Calculated properties

According to r²SCAN with spin-orbit coupling, K2PdI4 in P4/mmm has an E_inv (r2SCAN, negative for inverted bands) of 1.07 eV. At the r²SCAN with spin-orbit coupling level, RbPdCl3 in Pm-3m (spins: c) shows an E_inv (r2SCAN, negative for inverted bands) of 1.11 eV.